Computed values

| formula | space group | functional | result |
|---|---|---|---|
| monoclinic C2H7ClN4S | P21/c, #14 | r²SCAN+rVV10 | shortest H–N bond length 1.02 angstrom; shortest C–N bond length 1.32 angstrom; shortest C–S bond length 1.67 angstrom; shortest H–Cl bond length 2.23 angstrom |
| Ba2RhAg | R3m | r²SCAN+rVV10 | shortest Rh–Ag bond length 2.66 angstrom; shortest Ba–Ag bond length 3.33 angstrom; shortest Ba–Rh bond length 3.33 angstrom |